Computed values

Crystal, Space group, System, Theory, Mean IS (vs. InSb) [mm/s]
monoclinic Rb2Sb4O11, C2/m, 121Sb Mössbauer spectrum, DFT (r2SCAN), 8.08
tetragonal SrZnSb2, P4/nmm, 121Sb Mössbauer spectrum, r²SCAN+rVV10, -0.23
monoclinic Rb6AlSb3, P2_1/m, 121Sb Mössbauer spectrum, r²SCAN+rVV10, 0.94
orthorhombic Ca2Sb2O5, Pnma, 121Sb Mössbauer spectrum, DFT (r2SCAN), -1.26
RaSrMgSb2, Cmc21, 121Sb Mössbauer spectrum, r²SCAN+rVV10, 1.28
orthorhombic Y5Sb4Se, Immm, 121Sb Mössbauer spectrum, r²SCAN+rVV10, 1.58
orthorhombic LaVSb3, Pbcm, 121Sb Mössbauer spectrum, r²SCAN+rVV10, -0.14
monoclinic Sc2PdPtSb2, Pm, 121Sb Mössbauer spectrum, DFT (r2SCAN), 2.03
monoclinic NiRuSb6, C2/m, 121Sb Mössbauer spectrum, DFT (r2SCAN), -0.70
monoclinic RbSb3Se5, P2_1/c, 121Sb Mössbauer spectrum, r²SCAN+rVV10, -4.70
rhombohedral Y8GeSb4Se3, R-3m, 121Sb Mössbauer spectrum, r²SCAN+rVV10, 1.60
monoclinic ZrSiSb2, Pm, 121Sb Mössbauer spectrum, DFT (r2SCAN), -0.06